Computed values

Hole carriers in tetragonal Ti₃Pd₄Sb₄ (I4̄2m, No. 121) was studied in r2SCAN with spin–orbit coupling (remark: The undoped crystal's own electrons and holes change the coefficient by 10 μV/K or more up to 10¹⁸ per cm³ at 600 K and up to 10¹⁹ at 900 K, and the second set's often at heavier doping and lower temperature too. Those values hang on the gap, and on giving electrons and holes the same relaxation time), where its Seebeck coefficient at 300 K (doping 1e+18 per cm³) equals 628 μV/K, its Seebeck coefficient at 300 K (doping 1e+19 per cm³) equals 431 μV/K, its Seebeck coefficient at 300 K (doping 1e+20 per cm³) equals 241 μV/K and its Seebeck coefficient at 300 K (doping 1e+21 per cm³) equals 93 μV/K.
Within r2SCAN with spin–orbit coupling, electron carriers in trigonal AgNbTeO₆ (P3̄1c, No. 163) (remark: The undoped crystal's own electrons and holes change the coefficient by 10 μV/K or more up to 10¹⁹ per cm³ at 900 K, and the second set's often at heavier doping and lower temperature too. Those values hang on the gap, and on giving electrons and holes the same relaxation time. r2SCAN usually makes a gap too narrow. HSE06 gives these bands a gap of 1.99 eV) is found to have a Seebeck coefficient at 300 K (doping 1e+18 per cm³) of -512 μV/K, a Seebeck coefficient at 300 K (doping 1e+19 per cm³) of -318 μV/K, a Seebeck coefficient at 300 K (doping 1e+20 per cm³) of -148 μV/K and a Seebeck coefficient at 300 K (doping 1e+21 per cm³) of -30 μV/K.